{"compound": "α-cristobalite SiO2(101) with 4.9 single silanols per nm²", "system": "reaction O-H* + GeH4 → O-GeH3* + H2 (first ligand exchange), 1.63 nm² cell", "method": "transition-state theory on HSE06-D3(BJ)//r2SCAN+rVV10 with a ωB97M-V cluster correction", "remark": "r2SCAN+rVV10 missed its lab check on barriers", "log10 of the first-order rate constant in s⁻¹ for barrier crossing from the adsorbed state at 300 °C": -6.1, "log10 of the first-order rate constant in s⁻¹ for barrier crossing from the adsorbed state at 400 °C": -3.4}